Simulation summary

Compound; Space group; Case; Theory; Remark; Result
amorphous InGaZnO4 surface with 6.9 OH groups per nm²; -; band of the antisymmetric C-H stretch of CH3 bonded to Al (2 modes per cell) at the reacting site before the step O-AlMe(OiPr)* + H2O → O-Al(OH)(OiPr)* + CH4 (earlier: AlMe2(OiPr) monomer binds at O-H and loses Me as CH4), A_cell = 1.2 nm²; rev-vdW-DF2; "such values missed their lab check in r2SCAN+rVV10; one small patch, and a learned potential made the glass"; harmonic wavenumber (intensity-weighted mean) 3000 cm-1
gas-phase ion-pair formation e⁻ + V(NHMe)4 → V(NHMe)3⁻ + NHMe⁺ (rearranged) + e⁻; -; -; ωB97M-V//ωB97X-D3(BJ); not checked against measurements; thermochemical threshold energy at 0 K 8.51 eV
cyclo[CCH2CH2CHCCH2CHCH]* on Rh(100); -; -; optB88-vdW//rev-vdW-DF2; the same calculation in rev-vdW-DF2 missed its lab check; formation energy (against CH4(g) and H2(g)) 6.35 eV
amorphous In-Ga-Zn oxide (In:Ga:Zn = 1:2:1); -; "Ga atom (bonded to 5 O; 2.77 Å from the defect) (the higher in coupling of 2 such) at interstitial H (charge +1; as a hydroxyl; nearest metals Ga at 2.3 Å, In at 2.6 Å, Ga at 2.8 Å, Ga at 2.8 Å and Ga at 2.9 Å)"; LAK on r2SCAN geometries; "such values missed their lab check; a learned potential made the glass"; quadrupole coupling C_Q of ⁷¹Ga -20.3 MHz
dissociation of adsorbed SiH2I2 into SiH2I* and I* on Si-terminated WSi2(112) (tetragonal phase) bearing 9.6 CO per nm²; -; lateral cell area: 1.24 nm²; optB88-vdW//rev-vdW-DF2; "the same calculation in rev-vdW-DF2 missed its lab check on clean surfaces' barriers; the layer has a lower arrangement that the search missed; the barrier may be too high, as the path starts above the reactants' lowest state; the surface itself rearranges; counts from the reactant's rearranged layer; the top may be too high, as its layer is in a higher form than the reactant's; the search may have missed a lower arrangement of the layer; may include a further rebuilding of the surface; the layer is metastable; only an estimate, as no saddle converged; it binds differently on the clean surface"; energy of the transition state less that on the clean surface, both relative to the gas 1.55 eV
hydroxylated m-HfO2(001) surface at a bridging OH coverage of 7.6 nm⁻²; -; "band of the antisymmetric Hf-O stretch of O bonded to three Hf (mixed with the Hf-O stretch of O bonded to two Hf; the 3rd highest in wavenumber of 3 such; one mode per cell) at the reacting site after the step O-H* + (O)2HfCl2* → (O)3HfCl* + HCl (earlier: HfCl4 binds at O-H and loses Cl as HCl, then the grafted group loses Cl as HCl to another O-H; one surface proton had also moved), A_cell = 1.1 nm²"; r2SCAN+rVV10; "not checked against measurements; the product may have lower forms"; infrared intensity (per cell, field normal to the surface) 0.0 km/mol
β-Si3N4(0001) with 6.0 NH2/nm² and 6.0 NH/nm²; -; "band of the Si-N stretch of NH2 bonded to Si (mixed with the motion of the slab's own bonds; 4 modes per cell) at the reacting site before the step N-H* + HfCl4 → N-HfCl3* + HCl, A_cell = 1.5 nm²"; rev-vdW-DF2; such values missed their lab check in r2SCAN+rVV10; harmonic wavenumber (intensity-weighted mean) 811 cm-1
SiH2I2* on Si-terminated C54-TiSi2(111) precovered by Cl* at 10.3 nm⁻²; -; lateral cell area: 1.36 nm²; optB88-vdW//rev-vdW-DF2; "the same calculation in rev-vdW-DF2 missed its lab check on clean surfaces; the surface itself rearranges; the layer rearranges into a lower form than its reference; the layer has a lower arrangement that the search missed; may include a further rebuilding of the surface"; adsorption energy (negative if bound) -0.68 eV
fluorinated wurtzite ZnO(10-10) with 11.9 F/nm²; -; ligand transfer F* + Si(CH3)3(OCH3) → OCH3* + SiF(CH3)3, which hands OCH3 to a top Zn atom (originally bonded to 4 F and 1 O), A = 1.34 nm² per surface cell; r2SCAN+rVV10; "not checked against measurements; the surface is metastable, as it has a lower form"; "adsorption energy before reaction (negative if bound) -1.04 eV; reaction energy (from the separated reactants to the separated products) -0.46 eV; reaction energy (from the separated reactants to the adsorbed products, before desorption) -1.15 eV; desorption energy of the gaseous product 0.69 eV; reaction energy (from the separated reactants to the separated products, in the surface's lowest form found) -0.58 eV"
Ga single atom on a free-standing 1H-MoTe2 monolayer with a single O-for-Te substitution in the top Te layer; -; adsorbed from below; r2SCAN+rVV10; -; "Bader charge of Ga 0.45 e; Hirshfeld moment of Ga 0.00 μB; net spin moment 1 μB; shortest Ga-Te distance 2.89 Å"
tungsten trioxide; P2_1/c, No. 14; erbium atom occupying a tungsten lattice site (Er_W); r²SCAN; -; "unpaired electrons outside 4f shells (charge +1) 0.0; unpaired electrons outside 4f shells (charge 0) 1; unpaired electrons outside 4f shells (charge -1) 0.0; unpaired electrons outside 4f shells (charge -3) 0.0"
Ru(0001), with a full layer of H in fcc hollows; -; "Mo atom (in C12H31MoN4, which has no bond to the surface; bonded to 4 N) of reacted Mo(NtBu)2(NMe2)2 (turned into C12H31MoN4 (with H from the slab, with no bond to the surface)), coverage 0.63 per nm²"; PBEsol ΔSCF on r2SCAN+rVV10 geometries; "not checked against measurements; other products may be lower; a charge-transfer final state, so the main line may lie higher; less sure for a transition metal in a compound"; core-level Mo 3d5/2 binding-energy shift (relative to Mo bonded to 4 N in gaseous Mo(NtBu)2(NMe2)2, after adding the adsorbate-free surface's work function) 0.29 eV
borosilicate glass with four B to 15 Si (modelled as Si30B8O72); -; reaction Si-O + HCl → Si-Cl + H-O of one molecule with one Si-O bond, at one 1.62 Å bond picked for a low transition state, with the attacked Si bonded to 4 O, and the leaving O to 2 Si at an angle of 127° to the bond; PBE0-D3(BJ) on r2SCAN+rVV10 geometries; "not checked against measurements; the glass is a bond-switching model"; energy of the molecule beside the bond before it reacts (relative to the free gas and the empty glass) -0.43 eV
amorphous In-Ga-Zn oxide (In:Ga:Zn = 4:1:1); -; "In atom (bonded to 6 O; 3.50 Å from the defect) at an O vacancy with one H 3.2 Å away (charge -1; as H on metal; the missing O was bonded to 2 In, 1 Ga and 1 Zn; the metals nearest to the vacant site are Ga at 1.5 Å, In at 1.9 Å, In at 2.1 Å, Ga at 3.7 Å and In at 3.8 Å)"; r²SCAN; "such values missed their lab check, which had only other elements; a learned potential made the glass; it may ionize in a larger cell; metals trap two of the electrons, and in HSE06 such forms are almost never as stable as charge +1; includes a lasting rearrangement of the glass"; "quadrupole coupling C_Q of ¹¹⁵In -164 MHz; field-gradient asymmetry η 0.76"
platinum dialuminide; Fm-3m, No. 225; yttrium diffusion by exchange with a vacancy, Al-substitutional, in a pair with V_Al, rich limits at Δμi = 0 or zero vacancy formation energy, whichever is reached first, without other compounds; RPBE on r2SCAN geometries; "the same calculation in r2SCAN missed its lab check; may not be converged with the cell's size; diffusion in real samples may be far faster"; "activation energy of diffusion with equilibrium vacancies (Pt-rich) 1.15 eV; activation energy of diffusion with equilibrium vacancies (Al-rich) 2.47 eV"
O vacancy with 2 N in place of 2 O beside it near the interface of Al2O3 on Al0.25Ga0.75N(0001); -; amorphous Al2O3 on Al0.25Ga0.75N(0001) (Ga face), interface no. 1, 0.8 Å from the interface into the Al2O3; r²SCAN; "one site in one model; one charge is only metastable; the same calculation in HSE06 missed its lab check"; "transition level above valence band of Al0.25Ga0.75N (0/-1) 2.93 eV; transition level above valence band of Al0.25Ga0.75N (0/-2) 2.92 eV; transition level above valence band of Al0.25Ga0.75N (-1/-2) 2.91 eV"
Si0.5Ge0.5(100)-(2×1), with one H on each dimer atom; -; etch step Cl2(g) → Cl (on a further Ge) + Cl (on a further Si), with the surface's Si-Ge parted (the first reaction of Cl2 near the Ge-Si back bond of (*Ge)(*Si)(*SiH)GeH), at a site with one Ge that starts bonded to H at 1.54, Si at 2.40, Si at 2.46 and Ge at 2.44 Å, 1.22 nm² cell; r2SCAN+rVV10; "its k-points omit Γ, so the gap may be too wide; one random arrangement of the alloy"; "highest occupied level of the slab (before the step, relative to vacuum) -5.06 eV; lowest unoccupied level of the slab (before the step, relative to vacuum) -3.38 eV"
reactant complex of the gas-phase reaction Ru(dmpd)2 + C6H5OH → Ru(OC6H5)(dmpd) + Hdmpd; -; "singlet; second reactant: a molecular model of a phenolic hydroxyl; surface modeled: an oxidised carbon mask, or a resist; Hdmpd: 2,4-dimethyl-1,3-pentadiene, dmpd: 2,4-dimethylpentadienyl"; ωB97X-D3(BJ); -; "H-C distance (bond that the reaction forms) 2.36 Å; H-C Mayer bond order (bond that the reaction forms) 0.04"
vacancy-compensated Al-doped Pca2₁ HfO2, Al on 12.5% of cation sites and vacancies on 3.12% of O sites; -; film orientation (001), biaxial strain -2%, one Hf28Al4O62 SQS, switching path: uniform, polar ↔ spacer layer swap; r2SCAN+rVV10; "this method missed its lab check; a more distorted form of the stress-free polar phase is lower; real films switch at far lower fields"; "intrinsic coercive field from the path's steepest slope (forward) 6.5 MV/cm; intrinsic coercive field from the path's steepest slope (backward) 6.8 MV/cm"
free-standing ZrO2 slab (parent phase: polar orthorhombic Pca21, orientation: (111), cation layers: 6); -; polar axis c, each 1 by 2 cell of 92 Å² takes up 2 OH⁻ on the positive face and as many H⁺ on the negative, and has 1 O vacancy plus mid-film doping with 2 Al for Zr; LDA on r2SCAN+rVV10 geometries; not checked against measurements; solution energy (taking up corundum and giving off monoclinic ZrO2) 1.731 eV per Al
silica; P4_12_12, No. 92; low cristobalite, (010)[100] shear, all other stress components relaxed; RPBE; past the first instability in r2SCAN; "true shear stress (at 56% shear strain) 15.8 GPa; true shear stress (at 56.9% shear strain) 16.1 GPa"
aqueous-phase rupture of the Ge–O linkage in Ge(OH)3-OSiH3, a cluster mimicking the oxide on SiGe, by the OH⁻ anion; -; etchant 1 mol dm⁻³, 1 additional explicit solvent water, associative mechanism; B3LYP-D4/C-PCM; "this method missed its lab check; with so few waters the barrier may be far off"; Gibbs energy rise at 25 °C (between the two points that set ωB97M-V's barrier) 27.7 kJ/mol
Si/Ti-terminated Ti5Si3(0001) with adsorbed Ti(N(CH3)2)4; -; -; RPBE//rev-vdW-DF2; the same calculation in rev-vdW-DF2 missed its lab check; "adsorption energy (negative if bound) -0.52 eV; formation energy (against Ti(s), CH4(g), NH3(g) and H2(g)) 7.21 eV"
dissociation of adsorbed CH3CCHC(CH2)O into adsorbed CH2C(O)CHC and CH3 on the Al-terminated Ni2Al3(10-11) surface; -; -; rev-vdW-DF2; not checked against measurements; reaction energy (each species adsorbed separately) -0.84 eV
silicon carbide; P6_3mc, No. 186; interstitial boron at the basal 90° Shockley partial with an carbon core, 4H polytype, Burgers vector 1/3⟨1-100⟩, line along ⟨11-20⟩, glide plane (0001), core structure: glide set, with the double-period reconstruction, one defect per 12.3 Å of line; HSE06 on r2SCAN geometries; "the same calculation in r2SCAN missed its lab check in Si; the core shifts or is rebuilt, so it depends on the defects' spacing"; "binding energy to the dislocation (positive if they attract, Fermi level 0.49 eV above the valence band) 3.09 eV; binding energy to the dislocation (positive if they attract, Fermi level 2.91 eV above the valence band) 7.13 eV"
OH-terminated amorphous Ta2O5 (restructured, HCl uptake of 1.6 molecules nm⁻²); -; A = 1.27 nm² per surface cell; HSE06//r2SCAN+rVV10; "one patch of a glass that a learned potential made; the starting surface has a lower form"; shift of the vacuum level from the unmodified surface (against the potential deep in the slab) 0.80 eV
reaction Cu(dmap)* → Cu* + dmap* on Al/Cu-terminated η2-CuAl(001) (axes b < c < a); -; dmap: 1-dimethylamino-2-propoxide; r2SCAN+rVV10//rev-vdW-DF2; this method puts whole depositions too far uphill; reaction energy (each species adsorbed separately) 0.34 eV
GaN(10-10), with one OH on each top Ga and one H on each top N; -; recoil ejection of Ga(OH) from the surface, kick along the outward normal to the group Ga(OH) as a whole, which has 3 Ga-N bonds to the surface and whose Ga lies 2.15 Å below the highest atom, 0.99 nm² cell at 0 K, one trajectory after a recoil of 12.06 eV; r2SCAN molecular dynamics; -; "kinetic energy of the Ga(OH) along the normal (at 10.3 fs) 10.71 eV; kinetic energy of the Ga(OH) along the normal (at 20.8 fs) 8.21 eV; kinetic energy of the Ga(OH) along the normal (at 34.3 fs) 5.31 eV; kinetic energy of the Ga(OH) along the normal (at 50.8 fs) 3.07 eV; kinetic energy of the Ga(OH) along the normal (at 73.3 fs) 1.67 eV; kinetic energy of the Ga(OH) along the normal (at 103.3 fs) 0.88 eV"
amorphous In-Ga-Zn oxide (In:Ga:Zn = 1:3:2); -; "O atom (bonded to 3 Ga; 3.00 Å from the defect) at an O vacancy holding one H (charge +1; as H on metal; the missing O was bonded to 2 Ga and 1 Zn; nearest metals Ga at 1.8 Å, Ga at 1.9 Å, Zn at 2.2 Å, Ga at 2.9 Å and Zn at 3.4 Å)"; HSE06 on r2SCAN geometries; "such values missed their lab check; a learned potential made the glass"; quadrupole coupling C_Q of ¹⁷O 6.14 MHz
hydroxylated rutile SnO2(110), with 4.7 terminal OH and 4.7 bridging OH per nm²; -; "C atom (in C2H5Ga; bonded to 2 H, C and Ga) of the adsorbed product of the step O-H* + O-GaEt2* → (O)2GaEt* + C2H6 (earlier: GaEt3 binds at O-H and loses Et as C2H6), coverage 0.78 per nm²"; HSE06 ΔSCF on r2SCAN+rVV10 geometries; "not checked against measurements; the product may have lower forms"; core-level C 1s binding-energy shift (relative to C bonded to 2 H, C and Ga in gaseous GaEt3) -0.38 eV
α-AlF3(01-12) with one added AlF3 unit; -; ligand transfer F* + B(CH3)3 → CH3* + BF(CH3)2, which hands CH3 to the added Al atom (originally bonded to 5 F), 1.92 nm² cell; RPBE//r2SCAN+rVV10; "r2SCAN+rVV10 missed its lab check on barriers; a higher saddle may lie on the way; the saddle covers only a later part of the step"; "activation barrier (from the adsorbed state) 0.67 eV; transition-state energy (relative to the separated reactants) 0.94 eV; overall barrier (largest rise from any state to a later one, desorption included) 0.94 eV"
N(CH3)2* decomposition to CH3NCH2* + H* over Co/Si-terminated CoSi(100) with 12.8 atoms/nm² of predeposited silicon; -; lateral cell area: 1.17 nm²; r2SCAN+rVV10//rev-vdW-DF2; "the same calculation in rev-vdW-DF2 missed its lab check on clean surfaces' barriers; the surface itself rearranges; the barrier may be too high, as the path starts above the reactants' lowest state; the slab's lower magnetic state isn't used"; reverse activation barrier from the separately adsorbed products 1.48 eV